GaSb(110) surface, thickness t = 8.6 Å
functional: GGA-PBE
electron affinity: 3.77 eV
experiment: electron affinity = 4.06 eV (single crystal, (110) face, photoelectric threshold minus gap)

hexagonal-diamond Ge(10-10) surface (P63/mmc), 6.9 Å slab, dangling bonds saturated with H
functional: GGA-PBEsol
electron affinity: 3.57 eV

Li3GaAl2O6 (C2/m), (100) surface, 4.3 Å film
functional: DFT-LDA
electron affinity: 2.56 eV

orthorhombic BaI2(001) surface (Pnma), thickness t = 15.9 Å
functional: GGA-PBEsol
electron affinity: 2.88 eV

CsLuS2(11-20) surface (R-3m), thickness t = 7.9 Å
functional: HSE06@PBE
electron affinity: 1.49 eV

Si2CGe (Pmn21), (100) surface, 8.2 Å film
functional: GGA-PBEsol
electron affinity: 4.64 eV

fluorite-type SrF2(110) surface, thickness t = 8.0 Å
functional: DFT-LDA
electron affinity: 1.13 eV

MgHgZn3S5(11-20) surface (R3m), thickness t = 3.9 Å
functional: PBE+D3
electron affinity: 3.16 eV

Si(110) surface, 11.5 Å slab, dangling bonds saturated with H
functional: GGA-PBEsol
electron affinity: 3.79 eV

InN (F-43m), (110) surface, 8.9 Å film
functional: PBE+rVV10L
electron affinity: 4.77 eV
experiment: InN (P63mc): electron affinity = 5.8 eV

wurtzite CuCl (P63mc), (11-20) surface, 5.6 Å film
functional: GGA-PBEsol
electron affinity: 3.42 eV

In4GaP5(100) surface (Imm2), thickness t = 6.1 Å
functional: GGA-PBE
electron affinity: 4.50 eV